[r²SCAN] alpha-Al2O3 (space group R-3c), Cl on O's site next to Cl on O's site: binding energy (positive if they attract) (Cl_O(+1) + Cl_O(+1) → Cl_O–Cl_O(+2)) = 0.05 eV
[r²SCAN+rVV10] WS1.872O0.128 (space group R3m), random alloy: formation energy = -0.97 eV per atom